Calculated properties

(100) 180° domain wall in tetragonal PbTi0.833Hf0.167O3, single random configuration of 180 sites; LDA on r2SCAN+rVV10 geometries (remark: not checked against measurements; may not be converged with the cell's length); mean barrier for the wall to move one step, held flat 69 mJ/m²
amorphous In2O3, O atom (bonded to 4 In; 3.57 Å from the defect) at an O vacancy (charge +2; the missing O was bonded to 4 In; nearest metals In at 1.9 Å, In at 2.3 Å, In at 2.6 Å, In at 2.8 Å and In at 3.0 Å); HSE06 on r2SCAN geometries (remark: such values missed their lab check; a learned potential made the glass); quadrupole coupling C_Q of ¹⁷O 2.63 MHz
amorphous oxide of In and Zn in the atomic ratio 1:3, Zn atom (bonded to 3 O at 1.91 to 1.95 Å), defect-free, melt-quenched sample 3; HSE06 on r2SCAN geometries (remark: such values missed their lab check; a learned potential made the glass); quadrupole coupling C_Q of ⁶⁷Zn 46.3 MHz
(10-10)-oriented wurtzite ZnO with H adsorbed on its bare surface to an areal density of 17.9 nm⁻², cell area 1.34 nm²; r2SCAN+rVV10 (remark: a rebuilt layer, which a real surface needn't reach); mean Bader charge before the modification (surface O bonded to 1 H of the added atoms) -1.24 e; mean Bader charge after the modification (surface O bonded to 1 H of the added atoms) -1.27 e; mean length of the intact back bonds to Zn before the modification (surface O bonded to 1 H of the added atoms) 1.899 Å; mean length of the intact back bonds to Zn after the modification (surface O bonded to 1 H of the added atoms) 1.983 Å